DFT results

Within rVV10, C5H10CdN4O4S2 [P2_12_12_1] (at 4 GPa) is found to have a lowest zone-center optical phonon frequency (negative if imaginary) of 39.93 cm-1.